Calculated properties

| formula | symmetry | theory | result |
|---|---|---|---|
| tetragonal CsBaPaO₄ | I4mm | r2SCAN | quadrupole coupling size (Ba) 42.2 MHz; highest NQR line (Ba) 21.1 MHz; field gradient Vzz (Pa) -10.9 ×10²¹ V/m²; field gradient's asymmetry (Pa) 0.00 |
| tetragonal NaLiCu₂Cl₄ | I4̄2m | r2SCAN | quadrupole coupling size (Li) 0.048 MHz; highest NQR line (Li) 0.024 MHz; field gradient Vzz (Cu) 2.05 ×10²¹ V/m²; field gradient's asymmetry (Cu) 0.00; quadrupole coupling size (Cu) 10.9 MHz; highest NQR line (Cu) 5.45 MHz |